r2SCAN on HSE06 geometries predicts that the vacancy–tungsten complex (V$_\text{O}$–W$_\text{Hf}$) in baddeleyite-type hafnia (charge +2, spin 1, on the O site with 3 Hf at a mean 2.08 Å, about C1 symmetry, nucleus: Hf with 7 O at 2.04 to 2.35 Å, 3.48 Å from the atom with the most spin) has a net spin on the atom (in its Voronoi cell) of 0.006 electrons.

DD-PBE0 on HSE06 geometries predicts that the phosphorus–carbon complex (P$_\text{Si}$–C$_\text{Si}$) in 4H-silicon carbide (P6$_3$mc, no. 186) (4H polytype, charge 0, spin 1/2, on the quasi-cubic site of Si and the quasi-cubic site of Si, about C1 symmetry, nucleus: P with 4 C at 1.71 to 1.84 Å, part of the defect, 3.53 Å from the atom with the most spin) (remark: this charge is never the stable one) has a net spin on the atom (in its Voronoi cell) of 0.005 electrons.

PBEsol on HSE06 geometries predicts that the platinum–gallium complex (Pt$_\text{Si}$–Ga$_\text{Si}$) in c-silicon (charge 0, spin 1/2, about Cs symmetry, nucleus: Si with 4 Si at 2.35 to 2.36 Å, 5.88 Å from the atom with the most spin, mean of 2 alike) has a net spin on the atom (in its Voronoi cell) of 0.028 electrons.

HSE gives the vacancy–nitrogen complex (V$_\text{Ga}$–N$_\text{P}$) in 3C-gallium(III) phosphide (charge -1, spin 1, about C3v symmetry, nucleus: Ga with 4 P at 2.36 to 2.37 Å, 4.6 Å from the atom with the most spin, mean of 6 alike) a net spin on the atom (in its Voronoi cell) of -0.001 electrons, a net s spin on the atom (in its PAW sphere) of -0.001 electrons, a net p spin on the atom (in its PAW sphere) of -0.002 electrons and a net d spin on the atom (in its PAW sphere) of 0.001 electrons.

HSE gives the silicon–iron complex (Si$_\text{Ga}$–Fe$_\text{Ga}$) in monoclinic gallium(III) oxide (charge +1, spin 5/2, on the Ga site with 4 O at a mean 1.84 Å and the Ga site with 6 O at a mean 2.00 Å, about Cs symmetry, nucleus: Fe with 6 O at 1.95 to 2.12 Å, part of the defect and with the most spin) a net spin on the atom (in its Voronoi cell) of 4.315 electrons, a net s spin on the atom (in its PAW sphere) of 0.013 electrons, a net p spin on the atom (in its PAW sphere) of 0.022 electrons and a net d spin on the atom (in its PAW sphere) of 4.242 electrons.

DD-PBE0 on HSE06 geometries predicts that the germanium–fluorine complex (Ge$_\text{La}$–F$_\text{O}$) in hexagonal lanthana (P-3m1, no. 164) (charge +1, spin 1/2, on the O site with 6 La at a mean 2.73 Å, about Cs symmetry, nucleus: La with 7 O at 2.36 to 2.78 Å, 3.92 Å from the atom with the most spin, mean of 2 alike) (remark: this charge is never the stable one) has a net spin on the atom (in its Voronoi cell) of 0.005 electrons.

r2SCAN on HSE06 geometries gives the zinc–gallium complex (Zn$_\text{Ga}$–Ga$_\text{As}$) in ZB gallium(III) arsenide (charge 0, spin 1/2, about Cs symmetry, nucleus: As with 4 Ga at 2.45 to 2.46 Å, 8.03 Å from the atom with the most spin, mean of 2 alike) (remark: probably depends on the cell's size) a net spin on the atom (in its Voronoi cell) of 0.022 electrons.

r2SCAN on HSE06 geometries gives the hydrogen–aluminum complex (H$_\text{i}$–Al$_\text{Zr}$) in m-zirconium dioxide (charge -1, spin 1/2, about C1 symmetry, nucleus: Zr with 7 O at 2.05 to 2.30 Å, 5.79 Å from the atom with the most spin) (remark: this charge is never the stable one) a net spin on the atom (in its Voronoi cell) of 0.010 electrons.

HSE predicts that chromium at the hafnium position in HZO (HfZrO$_4$) (Pc, no. 7) (polar orthorhombic phase, Hf and Zr in alternate (001) planes, charge +1, spin 1/2, about C1 symmetry, nucleus: Cr with 6 O at 1.61 to 2.13 Å, part of the defect and with the most spin) (remark: may be spin-contaminated) has a net spin on the atom (in its Voronoi cell) of 1.215 electrons, a net s spin on the atom (in its PAW sphere) of 0.010 electrons, a net p spin on the atom (in its PAW sphere) of 0.014 electrons and a net d spin on the atom (in its PAW sphere) of 1.203 electrons.

r2SCAN on HSE06 geometries predicts that the gallium–arsenic complex (Ga$_\text{Si}$–As$_\text{Si}$) in alpha-quartz silicon dioxide (P3$_2$21, no. 154) (charge +1, spin 1/2, about C1 symmetry, nucleus: Si with 4 O at 1.59 to 1.70 Å, 1.7 Å from the atom with the most spin) (remark: HSE06, which gave the structure, may spread the hole too far) has a net spin on the atom (in its Voronoi cell) of -0.015 electrons.

DD-PBE0 on HSE06 geometries gives cobalt at the silicon position in disilicon dinitride oxide (Si$_2$N$_2$O) (Cmc2$_1$, no. 36) (charge -1, spin 2, about C1 symmetry, nucleus: Si with 1 O at 1.59 Å and 3 N at 1.73 to 1.74 Å, 3.16 Å from the atom with the most spin) a net spin on the atom (in its Voronoi cell) of 0.011 electrons.

r2SCAN on HSE06 geometries gives substitutional cobalt in diamond (carbon) (charge 0, spin 1/2, about C2v symmetry, nucleus: C with 4 C at 1.51 to 1.55 Å, 2.62 Å from the atom with the most spin, mean of 4 alike) a net spin on the atom (in its Voronoi cell) of 0.013 electrons.